DFT results

With PBEsol, we obtain for the band of the O-H stretch of hydrogen-bonded OH bonded to Si (the higher in wavenumber of 2 such; one mode per cell) at the reacting site after the step Ge-O-H* + Hf(NMe2)4 → Ge-O-Hf(NMe2)3* + HNMe2 (earlier: GeCl4 binds at O-H and loses Cl as HCl, then H2O replaces the grafted group's Cl with OH, releasing HCl (three times)) on α-cristobalite SiO2(101) with 4.9 single silanols per nm² (1.6 nm² cell) (remark: the product may have lower forms) a mean length of the stretching bonds of 1.002 Å.